According to r2SCAN+rVV10, Rh_Al in zincblende AlSb has a r_min(Rh–Sb), charge state q = +2 of 2.57 Å, a Rh off-site displacement, q = +2 of 0.11 Å, a r_min(Rh–Sb), charge state q = +1 of 2.57 Å and a Rh off-site displacement, q = +1 of 0.01 Å.